AgNi [No. 221] by SevenNet-0 (machine-learned potential) => average volume per atom 14.0 A^3/atom
ZrTiSiGe [Pm] by RPBE => average volume per atom 17.5 A^3/atom